Formula, Symmetry, System, Theory, Remark, Result
Ni3ZnAl2, No. 123, "(1 1 0) face, 4.1 Å film", GGA-PBEsol, -, "near-Fermi-level density of states (DOS, window half-width ≈ 0.2 eV) 0.659 states/eV per atom"
hardystonite (Ca2ZnSi2O7), -, "substitutional Bi on the Zn site (Bi_Zn), 1 in 4", GGA-PBEsol, -, M_tot per cell 1 μB
Se8Te3O, No. 5, -, HSE06, -, computed energy gap 0.95 eV
Sc2MoO6, No. 136, -, GGA-PBEsol, doubtful: two programs disagree under PBEsol, effective mass of electrons 4.14 m_e
Hf3CN2, P4/mmm, "neutral N vacancy (site 3 of 3), 48-atom cell", GGA-PBEsol, -, "near-Fermi-level density of states (DOS, window half-width ≈ 0.4 eV) 0.241 states/eV per atom"
Pb2OClI, No. 12, "substitutional N on the O site (N_O), 1 in 6", HSE06, doubtful, computed width of the largest electronic gap close to EF 1.385 eV
thorium monocarbide, -, "film with its surfaces parallel to the (001) planes, about 8 Å thick", GGA-PBEsol, -, computed energy gap 0.00 eV
Hf2TaC2N, No. 156, "(11-20) face, 4.8 Å film", r²SCAN, -, work function φ 3.67 eV
MnIr5Sn6, No. 162, middle pair, r²SCAN, -, a 7.022 Å; lattice constant c 11.10 Å; minimum distance between the two manganese atoms 4.054 Å
Fe2PtNi, I4/mmm, -, GGA-PBEsol, -, lowest ω_opt(Γ) (< 0 if imaginary) 149.1 cm^-1
Sr2Pd4Zn3Al, P-4m2, "neutral Pd vacancy (site 1 of 3), 30-atom cell", HSE06, -, "near-Fermi-level density of states (DOS, window half-width ≈ 0.4 eV) 0.327 states/eV per atom"
Ag2HgO4, No. 88, -, optB88-vdW, -, effective mass of electrons 2.27 m_e